Computed values

Compound; Space group; Case; Theory; Result
hexagonal Mo3MgCaO8; P6_3mc; temperature: 300; Boltzmann equation in PET-MAD, on a structure that the potential relaxed and DFT didn't; "wave-like tunneling fraction of κL at 300 K from the Boltzmann transport equation with a machine learning potential 4.00 %; four-phonon scattering fraction for heat-carrying phonons at 300 K (BTE, MLIP) 3.0 %; phonon mean free path at 50% cumulative lattice thermal conductivity at 300 K (BTE, machine-learning potential) 48.4 nm; a-axis lattice thermal conductivity at 300 K (BTE, machine-learned potential) 10.04 W/mK; phononic thermal conductivity κph parallel to the crystallographic b axis at 300 K from the BTE with a machine learning potential (MLP) 10.04 W/mK; phonon thermal conductivity along the c axis at 300 K from the BTE with an ML potential 3.20 W/mK"
monoclinic SnGa2MoTa8 (1 1 0) surface; C2/c; -; r2SCAN; surface energy per unit area 2.07 J/m²